{"formula": "wurtzite aluminum nitride", "sg": "#186", "xc": "G0W0@r2SCAN", "computed Eg^dir (G0W0+SOC) [eV]": 6.41, "lowest direct bandgap relative to the fundamental bandgap (one-shot GW with spin-orbit interaction) [eV]": 0.00}
{"formula": "GeKS3Tl", "sg": "#12", "xc": "G0W0@r2SCAN (with r2SCAN's spin-orbit coupling added)", "computed Eg^dir (G0W0+SOC) [eV]": 3.45, "lowest direct bandgap relative to the fundamental bandgap (one-shot GW with spin-orbit interaction) [eV]": 0.38}